Simulation summary

## cubic Rb3SbSe3 (100) in P2_13, cubic
band alignment in G0W0 (on r2SCAN's bands) results
remark: about 0.7 eV less on a face of like energy
height of the G0W0 conduction band minimum above the proton reduction level at pH 7: 2.80 eV

## orthorhombic MgGa2SnN4 (110) in Pmn2_1, orthorhombic, against: water
band alignment in G0W0 (on r2SCAN's bands) results
remark: about 0.6 eV less on a face of like energy
height of the G0W0 conduction band minimum above the proton reduction level at pH 7: 0.32 eV
limiting overpotential available for splitting neutral water at the most stable facet from one-shot GW: 0.32 eV

## rhombohedral NaSmSe2 (10-14) in R-3m, rhombohedral
band alignment in G0W0 (on r2SCAN's bands) results
remark: about 1.7 eV more on a face of like energy
height of the G0W0 conduction band minimum above the proton reduction level at pH 7: 1.10 eV

## orthorhombic InGa2N3 (310) in Cmc2_1, orthorhombic
band alignment in G0W0 (on r2SCAN's bands) results
remark: about 0.4 eV less on a face of like energy
height of the G0W0 conduction band minimum above the proton reduction level at pH 7: -0.30 eV
limiting overpotential available for splitting neutral water at the most stable facet from one-shot GW: -0.30 eV

## Ba3In2O6 in I4/mmm, (001) surface, against: water
band alignment in G0W0 (on r2SCAN's bands) results
height of the G0W0 conduction band minimum above the proton reduction level at pH 7: 1.01 eV
G0W0 driving force for oxygen evolution at pH 7: 0.25 eV
limiting overpotential available for splitting neutral water at the most stable facet from one-shot GW: 0.25 eV